{"compound": "monoclinic ordered TiTe2.5Se0.5", "space_group": "Pm", "method": "r²SCAN", "remark": "doubtful: it includes the strain energy of another functional's geometry", "ΔH_mix relative to TiSe3 (P21/m) and TiTe3 (P21/m) [meV per atom]": 4.584}